r2SCAN+rVV10 run on Br2(ads) on clean W(110), coverage 0.88 per nm², reacted: split into 2 × Br (on W), 1 Br-Br bond opened finished: shortest bond from adsorbate Br to surface W = 2.64 Å